| crystal | space group | system | functional | remark | result |
|---|---|---|---|---|---|
| adlayer of atomic Cu on Al/Cu-terminated θ-CuAl2(101) | - | periodic surface cell of 1.41 square nanometres | optB88-vdW//rev-vdW-DF2 | not checked against measurements; lies above a mixture of thinner and denser layers in rev-vdW-DF2 | mean formation energy per adsorbate (2.1 per nm², against Cu(s)) -0.04 eV |
| amorphous In-Zn oxide (In:Zn = 1:1) | - | O atom (bonded to 3 In and 1 Zn at 1.99 to 2.28 Å), defect-free, quenched sample 5 | r²SCAN with semicore states | such values missed their lab check; a learned potential made the glass | quadrupole coupling C_Q of ¹⁷O -1.92 MHz |
| the aqueous cleavage of the Ga-O bond of GaF2(H2O)-OGa(OH)2(H2O) (a cluster model of Ga2O3) by water | - | 3 further explicit waters, in pure water, hydrolysis | r²SCAN-D4/SMD//B3LYP-D4 | this method missed its lab check; includes the metal's uptake of water; the metal may hold too few waters; forms with a further bridge, which can be much lower, were left out | Gibbs energy of the product complex relative to the separated reactants (25 °C) -30.6 kJ/mol |
| Mo | Im-3m | Ru_Mo–F_Mo pair (with F off-center), cell with 108 lattice sites, actual separation 3.45 Å, nominal site separation 2.73 Å, no bridging host atom, F 5-fold coordinated to Mo | r2SCAN | - | shortest F-Mo distance 2.18 Å; displacement of F off the lattice site 1.05 Å |
| As_Ga near the Al2O3/cation-terminated In0.5Ga0.5As(001) interface | - | 3.1 Å inside In0.5Ga0.5As from interface 1, the cation-terminated top In0.5Ga0.5As (001) surface capped by Al2O3 | HISS | one site in one model; shallow levels aren't counted; the defect moves or rebonds away from this site | stable charge with the Fermi level at the VBM of In0.5Ga0.5As 2 e; stable charge with the Fermi level at the CBM of In0.5Ga0.5As 0.00 e |
| hydroxylated rutile SnO2(110) slab, 4.7 terminal OH and 4.7 μ-OH per nm² | - | C atom (in CHO2; bonded to H and 2 O) of the adsorbed product of the step OH* + HCOOH → O2CH* + H2O, areal coverage of 0.78 per square nanometer | r²SCAN on r²SCAN+rVV10 geometries | the product may have lower forms | Bader charge of C (ground state) 1.69 e |
| Si dangling bond (Ge, O, Si back bonds) near the interface in HfO2/SiO2/Si0.5Ge0.5(001) strained to match Si | - | 0.4 Å into the Si0.5Ge0.5 from interface 4, the lower (001) face of Si0.5Ge0.5 against SiO2, total charge -1, reaction: Si-H + H in a bond of the channel → bare Si + H2 | HSE06 | one path at one site in one model; the bonds that change differ from those named; this method missed its lab check | forward barrier 1.50 eV; reverse barrier 0.62 eV; reaction energy (final less initial state) 0.88 eV |
| wurtzite GaN | P63mc | B on Ga's site next to Be on Ga's site, charge 0, spin 1/2, about Cs symmetry, nucleus: Be with 3 N at 1.70 to 1.71 Å, part of the defect, 2.83 Å from the atom with the most spin | PBEsol on HSE06 geometries | - | isotropic ⁹Be hyperfine coupling a -0.37 MHz; axial ⁹Be hyperfine coupling b (A∥ = a + 2b) -0.35 MHz; quadrupole coupling eQVzz/h of ⁹Be 2.05 MHz; net spin on the atom (in its Voronoi cell) 0.005 electrons |